Simulation summary

At the r2SCAN ΔSCF on r2SCAN+rVV10 geometries level, a Mo atom (bonded to 6 C, and to 2 Ta of the surface) of intact adsorbed Mo(CO)6 on bare Ta(110) (coverage 0.81 per nm²) (remark: not checked against measurements; less sure for a transition metal in a compound) shows a core-level Mo 3d5/2 binding-energy shift (relative to Mo bonded to 6 C in gaseous hexacarbonylmolybdenum, after adding the adsorbate-free surface's work function) of -1.85 eV, an initial-state part of the Mo 3d5/2 shift (relative to Mo bonded to 6 C in gaseous hexacarbonylmolybdenum, after adding the adsorbate-free surface's work function) of 0.82 eV and a final-state (screening) part of the Mo 3d5/2 shift (relative to Mo bonded to 6 C in gaseous hexacarbonylmolybdenum, after adding the adsorbate-free surface's work function) of -2.67 eV.